Calculated properties

Hf4RhCd (P4/mmm); GGA-PBEsol; bulk modulus 129 GPa
Cu2Ga2Al (P-3m1); PET-OMat-S (machine-learned potential); bulk modulus 81 GPa
CdSb2 (P-3m1); HSE; bulk modulus 40 GPa
MgHgS2 (I-42d); MACE-MPA-0 (machine-learned potential); bulk modulus 52 GPa